gaseous TiMeF3, name: trifluoro(methyl)titanium by ωB97X-D3(BJ) -> titanium–carbon distance 2.034 Å, Ti–F distance (center to ligand) 1.755 Å, C–Ti–F interatomic angle 106 °, F–Ti–F angle 113 °